DFT results

| Crystal | Case | Theory | Remark | Result |
|---|---|---|---|---|
| interstitial H in non-crystalline In2O3 | site average | HSE06 hybrid DFT | a learned potential made the glass; not checked against measurements | lowest single-hop barrier (charge +1, the proton moves to another O) 0.59 eV |
| amorphous SiO2 capped with amorphous Hf0.5Zr0.5O2 | O atom (bonded to 2 Si at 1.57 Å with an angle of 172°; 6.0 Å into the amorphous SiO2 from the interface) in a stack | PBEsol ΔSCF on HSE06 geometries | atoms' shifts narrowly missed their lab check; one small model of the interface; includes this model's interface dipole | core-level O 1s binding-energy shift (relative to the mean line inside the amorphous Hf0.5Zr0.5O2) 1.71 eV; initial-state part of the O 1s shift (relative to the mean line inside the amorphous Hf0.5Zr0.5O2) -0.27 eV; final-state (screening) part of the O 1s shift (relative to the mean line inside the amorphous Hf0.5Zr0.5O2) 1.98 eV |
| monoclinic hafnium(IV) oxide | Fe-on-Hf substitution (Fe(Hf)), q = -1, S = 5/2, approximately C1 symmetry | r²SCAN on HSE06 geometries | - | net spin on all the Fe atoms 4.20 electrons; net spin on all the Hf atoms 0.04 electrons; net spin on all the O atoms 0.77 electrons |
| H-transfer step from adsorbed SiHCl3 to the Ni(111) surface, SiHCl3* → SiCl3* + H* | - | r²SCAN+rVV10//rev-vdW-DF2 | not checked against measurements | reaction energy (each species adsorbed separately) -1.58 eV |
| gaseous Rh(C4H6)⁺ | singlet, cation of: (butadiene)rhodium | ωB97X-D3(BJ) | - | shortest Rh-C distance (center to ligand) 2.064 Å; longest Rh-C distance (center to ligand) 2.086 Å |
| splitting of a free SiHBrI molecule into neutral SiHI and Br fragments | - | ωB97M-V//ωB97X-D3(BJ) | not checked against measurements | bond dissociation energy at 0 K 2.47 eV |
| dissociative (e,2e) reaction of gas-phase SiFClBr2 leading to neutral SiClBr2 and the F⁺ ion | - | B2GP-PLYP-D3(BJ)//ωB97X-D3(BJ) | not checked against measurements | thermochemical threshold energy at 0 K 23.75 eV |
| gas-phase dissociation InH2Ph⁺ → InH2⁺ + Ph | - | ωB97M-V//ωB97X-D3(BJ) | not checked against measurements | dissociation energy at 0 K 1.33 eV |
| 2H-aluminium nitride | Si-on-N substitution (Si(N)), net magnetization 1 μB (q = 0), 0 μB (q = -1) | DD-r²SCAN | such values missed their lab check | relaxation energy (charge 0, from the geometry of charge -1) 0.72 eV; Huang Rhys factor (charge 0, from the geometry of charge -1) 12; effective phonon energy (charge 0, along the 0/-1 configuration coordinate) 48 meV; relaxation energy (charge -1, from the geometry of charge 0) 0.73 eV; Huang Rhys factor (charge -1, from the geometry of charge 0) 13; effective phonon energy (charge -1, along the 0/-1 configuration coordinate) 49 meV |
| TS1 for Ga–As cleavage by H3PO4 in the GaAs cluster model Ga(OH)2(H2O)-AsH2 in aqueous solution | 4 further explicit waters, etchant at 1 mol/L, a path on which the metal first binds the new group; at this point: Ga-O forms | ωB97M-V/SMD//B3LYP-D4 | - | Ga-As Wiberg bond order (bond to the leaving group) 1; intrinsic atomic orbital charge on the central Ga 1.04 e; intrinsic atomic orbital charge on the leaving As -0.08 e; Ga-O Wiberg bond order (forming bond) 0.11 |
| α-cristobalite SiO2(101) slab with 4.9 single Si–OH groups per square nanometer of surface | reaction O-SiHCl2* + H → O-SiCl2* + H2 (hydrogen abstraction by a radical; following O-H* + SiHCl3 → O-SiHCl2* + HCl; the grafted Si is bonded to one O of the surface), simulation box cross-sectional area: 1.63 nm2 | transition-state theory on HSE06-D3(BJ)//r²SCAN+rVV10 with a CCSD(T) cluster correction | not checked against measurements | log10 of the rate of crossing the barrier in s⁻¹ (from the gas at 1 Torr, per free site, 100 °C) 3.8; log10 of the rate of crossing the barrier in s⁻¹ (from the gas at 1 Torr, per free site, 200 °C) 4.3; log10 of the rate of crossing the barrier in s⁻¹ (from the gas at 1 Torr, per free site, 300 °C) 4.6; log10 of the rate of crossing the barrier in s⁻¹ (from the gas at 1 Torr, per free site, 400 °C) 4.9 |
| rearranged form of bare β-Si3N4(0001), after replacing 2 N by 3 O at 2.0 places per nm² | reaction 2 N(surface) + 3/2 O2(g) → 3 O(surface) + N2(g), periodic surface cell, 1.50 nm² in area | HSE06//r²SCAN+rVV10 | not checked against measurements; a rebuilt layer, which a real surface needn't reach; its edge-sharing tetrahedra may be unusually reactive | mean reaction energy (from zero up to this coverage) -11.12 eV |